First-principles data

Compound	Space group	System	Theory	Remark	Result
single Co atom on freestanding 1T-SnS2 monolayer with two S vacancies at nearest sites on opposite faces	-	-	r2SCAN+rVV10	not checked against measurements	permeation barrier across the sheet, referenced to the landing site 1.56 eV
H2F3⁻-induced splitting of SiH2(GeH3)-GeH3 (SiGe model cluster) at its Si–Ge bond under aqueous conditions	-	1 M etchant, 3 more waters treated explicitly, associative channel	ωB97M-V/SMD//B3LYP-D4	this method missed its lab check; no saddle was found, so a constrained structure stands in for it	electronic energy change from the isolated reactants to transition state 2 (Si-Ge bond dissociation) 34.4 kJ mol⁻¹
clean (111)-oriented CoSi2 surface terminating in a silicon–cobalt–silicon triple layer	-	etch step CCl4(g) → CCl3 (near the surface, with no covalent bond to it) + Cl (on 1 Co and 1 Si) (CCl4 breaking its C-Cl bond), A = 1.10 nm² per surface cell	RPBE//r2SCAN+rVV10	not checked against measurements; the path was followed in a higher electronic state	reaction barrier with respect to the adsorbed reactant 0.33 eV; transition-state energy relative to the separated reactants 0.57 eV; energy barrier for the back reaction 0.50 eV; max_(i<j) (Ej − Ei) along the reaction path 0.57 eV
F_i in a-In-Ga-Zn-O (In:Ga:Zn = 2:3:1)	-	EF at the CBM, referenced to ½F2	r2SCAN	a learned potential made the glass; not checked against measurements	standard deviation of the site-dependent formation energy for the charge state q = -1 0.30 eV
cubic BAs	-	interstitial Cr atom	HSE06	a lower state may be missing; less sure for a partly filled d or f shell; a charge may not be stable; this method missed its lab check	(+1/+2) thermodynamic transition level above the valence band edge 0.01 eV; (+1/+2) thermodynamic transition level below the conduction band edge 1.82 eV
bcc molybdenum with its (110) face coated by a thin layer of melt-quenched MoO3	-	surface cell of 112 Å², layer of 43 atoms/nm², ensemble average over 2 samples	LAK + Boltzmann transport	the same calculation in r2SCAN missed its lab check; a learned potential made the layer; a lower electronic state was found but not used	surface diffuseness 1 − p (0 = fully specular) 0.597; surface-scattering contribution to the resistivity–thickness product per surface, thick-film limit, averaged over current directions 6.50 μΩ cm nm; (ρ_film − ρ0)·t/2 for a thick film with two identical surfaces, j ∥ [001] 8.32 μΩ cm nm; (ρ_film − ρ0)·t/2 for a thick film with two identical surfaces, j ∥ [1-10] 4.68 μΩ cm nm
the reaction Ta(CH3O)2N* → Ta(CH3O)2* + N* on N-terminated ε-TaN(10-11)	-	-	rev-vdW-DF2	-	breaking Ta-N bond distance at the TS 3.38 Å; ν_imag of the transition state (magnitude, slab frozen) 12 cm⁻¹; Q_ads^TS (Bader, net) -0.76 e; zero-point energy correction to the forward activation energy -0.03 eV
bare Cu(111) surface	-	ordered monolayer of the phosphonic acid C4H11O3P (R-PO(OH)2 → RPO3* + H2, R = butyl), surface density 4.55 molecules per nm², 1 in each cell	optB88-vdW on rev-vdW-DF2 geometries	this kind of calculation missed its lab check; such changes were mostly too negative; noisy by about 0.05 eV	work function shift ΔΦ on coating -1.14 eV
amorphous SiO2 with 4.1 OH per nm²	-	MoCl5 adsorbed on a full inhibitor layer of butyltrihydroxysilane (bound by Si(nBu)(OH)3 + H* → SiC4H11O2* + H2O; 2.8 per nm²), 1.45 nm² cell	transition-state theory on r2SCAN+rVV10	not checked against measurements; one patch of a glass that a learned potential made; the slab has a lower form; with estimated vibrations	activation energy for molecular desorption from the Arrhenius equation at 400 °C 1.08 eV; log10 of the pre-exponential factor for molecular desorption in s⁻¹ at 400 °C 17.4; log10 of the molecular desorption rate constant in s⁻¹ at 250 °C 7.0; log10 of the molecular desorption rate constant in s⁻¹ at 400 °C 9.4; log10 of the molecular desorption rate constant in s⁻¹ at 550 °C 10.8
the gas-phase dissociation IrCp(CO)(NH3)⁺ → IrCp(NH3) + CO⁺	-	-	ωB97M-V//ωB97X-D3(BJ)	not checked against measurements	dissociation energy (T = 0 K) 10.90 eV
NH3 adsorbed on Al/Sc-terminated Al3Sc(111)	-	-	rev-vdW-DF2	-	shortest adsorbate-to-substrate N–Sc bond distance 2.36 Å; d(N–H) in the adsorbate 1.02 Å
monoclinic ZnGaInO4	P2/m, #10	complex formed by a missing Zn atom and an interstitial H atom, Ga and Zn ordered in rows, charge 0, spin 1/2, about C1 symmetry, nucleus: Zn with 4 O at 1.97 to 2.00 Å, 2.0 Å from the atom with the most spin	r2SCAN on HSE06 geometries	this charge is never the stable one; the isotropic part lacks core polarization	⁶⁷Zn Fermi contact parameter a -17.9 MHz; ⁶⁷Zn anisotropic hyperfine constant b (A∥ = a + 2b) -1.66 MHz